amorphous 2:2:1 indium-gallium-zinc oxide, O atom (neighbours Zn at 1.94 Å (which has 4 O), In at 2.14 Å (6 O), In at 2.22 Å (5 O), Ga at 2.24 Å (5 O)), defect-free, quenched sample 1, 1 eV broadening, energy scale calibrated to ZnO's measured peak
functional: r2SCAN with a full core hole
remark: such values missed their lab check; a learned potential made the glass
X-ray absorption onset E_onset at the O K edge (0.25 Mb criterion): 531.63 eV
normalized first moment of the O K-edge XAS spectrum over 528–548 eV: 538.20 eV
X-ray absorption peak energy E_p (O K edge, 1st of 4 peaks): 533.4 eV
absorption peak position E_peak at the O K edge (peak 2 of 4): 536.7 eV
O K-edge XANES peak position (peak 3 of 4): 539.5 eV
E_peak (O K-edge XAS, peak 4 of 4): 544.4 eV

AlNi in Pm-3m, Au impurity, rich limits set by the pure elements or spontaneous vacancies, ignoring other compounds
functional: PBEsol on r2SCAN geometries
remark: the same calculation in r2SCAN missed its lab check; this route is in doubt
equilibrium activation energy for diffusion by the Ni vacancy mechanism, relative to its most stable site (Ni-rich limit): 4.76 eV
Al-rich equilibrium activation enthalpy of diffusion via V_Ni, with its most stable site as the zero of energy: 2.54 eV

a Si dangling bond (backed by two O and one Si) near the interface of SiO2 on Si(001) (model 2), 0.9 Å into the amorphous SiO2 from interface 1, total charge 0, reaction: Si-H + HCl → Si-Cl + H2
functional: HISS
remark: one path at one site in one model; not checked against measurements
E_rel of the initial state (ref. charge-neutral passivated site alone and free HCl): 0.05 eV
relative energy of the transition structure (zero: neutral passivated defect alone + gaseous HCl): 1.75 eV
final-state energy relative to the isolated neutral passivated site and gas-phase HCl: 0.16 eV
ΔE(∞), reactants and products each at infinite separation: -0.56 eV

InGaZnO4 (amorphous), O atom (bonded to 2 Ga and 2 Zn; to 1 In, 2 Ga and 2 Zn without the defect; 2.69 Å from the defect) at an O vacancy holding one H (charge -1; as H on metal; the missing O was bonded to 1 In and 3 Ga; nearest metals Ga at 2.0 Å, Ga at 2.2 Å, Ga at 2.5 Å, In at 2.5 Å and In at 2.9 Å)
functional: LAK on r2SCAN geometries
remark: such values missed their lab check; a learned potential made the glass; metals trap two of the electrons, and in HSE06 such forms are almost never as stable as charge +1
nuclear quadrupole coupling constant C_Q of ¹⁷O: -2.19 MHz

gaseous HfF3Cl⁻, doublet, anion of: chlorotrifluorohafnium
functional: ωB97X-D3(BJ)
net atomic charge of hafnium in the Hirshfeld scheme: 0.44 e
Hirshfeld net atomic charge on each fluorine: -0.35 e
net atomic charge of chlorine in the Hirshfeld scheme: -0.39 e
Hirshfeld spin density on Hf: 0.90
Hirshfeld spin population on each F atom: 0.02
Hirshfeld spin density on Cl: 0.04

cubic Y2O3 in Ia-3, Be on Y's site, on the 8a site with 6 O neighbours at a mean 2.28 Å
functional: HSE06 hybrid DFT
remark: the host's gap may be too narrow; not checked against measurements
(2+/3+) CTL above the VBM: 0.97 eV
(2+/3+) CTL below the CBM: 4.68 eV

gas-phase dissociative electron attachment e⁻ + Ta(NtBu)(NH2) → Ta(NH2)⁻ + NtBu
functional: PBE0-D3(BJ)//ωB97X-D3(BJ)
remark: not checked against measurements
minimum energy thermochemically required for the reaction at 0 K: 5.51 eV

gaseous GeOCl2, name: dichlorooxogermanium
functional: binary-encounter-Bethe (BEB) theory on Hartree-Fock orbitals with an ωB97M-V threshold
remark: not checked against measurements
electron energy at the ionization cross section maximum: 77 eV

the reaction cyclo[CCCCHCH(O)CH]* + O* → cyclo[CCCCCH(O)CH]* + OH* on Mo(110)
functional: harmonic transition-state theory on rev-vdW-DF2
remark: this method missed its lab check on barriers
lg(k_f/s⁻¹) at 200 °C, site-normalised, unit coverages: -3.7
lg(k_f/s⁻¹) at 300 °C, site-normalised, unit coverages: -0.7
lg(k_f/s⁻¹) at 400 °C, site-normalised, unit coverages: 1.3
log10 of the backward rate constant in site⁻¹ s⁻¹ at 300 °C and unit coverages: 7.3

PdSi in Pnma, Pd self-interstitial
functional: RPBE + transition-state theory with r2SCAN vibrations
remark: the same calculation in r2SCAN missed its lab check on diffusion in compounds
log10 of the defect diffusion coefficient along the a axis in cm²/s at 300 °C: -13.9

zinc-blende BN, W interstitial defect
functional: r2SCAN with HSE06 band edges
remark: a lower state may be missing
maximum stable charge state: 3 e

aqueous complexation reaction [Fe(H2O)6]³⁺ + C3H6NO3⁻ = [Fe(C3H6NO3)(H2O)4]²⁺ + 2 H2O, ligand, in any protonation state: L-serinate
functional: ωB97M-V/SMD//B3LYP-D4 with no outer waters
remark: this method missed its lab check; the method's mean absolute error on like measurements is 8.1 log units
log10 of the stability constant at 25 °C: 25.0
standard Gibbs energy of reaction (Δ_rG°) at 25 °C: -142.8 kJ/mol